Calculated properties

Task: estimate the HSE06 ΔSCF on r2SCAN+rVV10 geometries result for a surface O atom (bonded to Si, and to Si of the adsorbate; 0.5 Å below the adsorbate-free surface's top heavy atom) beside the adsorbed product of the step O-H* + Si(nPr)(OMe)3 → O-Si(nPr)(OMe)2* + MeOH on a-SiO₂ with OH coverage of 4.1 nm⁻² (surface coverage 0.69 nm⁻²) (remark: its lab check passed, but had no case like this; one small patch, and a learned potential made the glass; the surface is metastable, as it has a lower form; the product may have lower forms).
Answer: O 1s BE (vs. E_vac of the adsorbate-free surface, one-point calibration to experiment) 538.24 eV and O 1s chemical shift referenced to the substrate's own O 1s line 0.07 eV